{"formula": "amorphous InGaZnO4", "case": "H atom (of a hydroxyl; nearest O at 1.001 and 1.67 Å; its O has In at 2.09 Å (which has 5 O), Zn at 2.09 Å (4 O), In at 2.27 Å (6 O)) at interstitial H (charge +1; as a hydroxyl; nearest metals In at 2.4 Å, In at 2.7 Å, Zn at 2.8 Å, Ga at 2.8 Å and In at 2.9 Å)", "xc": "HSE06 on r2SCAN geometries", "remark": "such values missed their lab check, which had only other elements; a learned potential made the glass", "²H quadrupole coupling constant C_Q [MHz]": 0.194, "EFG asymmetry parameter η": 0.07}